Computed values

## Y₅ScPt₃Pd₃ (Imm2, No. 44)
PBEsol results
bulk modulus: 114 GPa

## CdZn₃S₃Se (P3m1, No. 156)
PET-OMAD-S (machine-learned potential) results
bulk modulus: 67 GPa

## MnFe₂Co₃ (C2/m, No. 12)
MEAM (force field) results
bulk modulus: 196 GPa

## Rh₄Ir (R3̄m, No. 166)
PBEsol results
bulk modulus: 315 GPa

## LaMnAl4 (Pmma)
PET-OMat-S (machine-learned potential) results
bulk modulus: 76 GPa

## SrAg2Te2 (I4/mmm)
r2SCAN results
bulk modulus: 45 GPa

## Ga₄Bi₃N (Pm3̄m, No. 221)
BEEF-vdW results
bulk modulus: 44 GPa

## BaIn₂SnO₆ (R3̄, No. 148)
r2SCAN results
bulk modulus: 92 GPa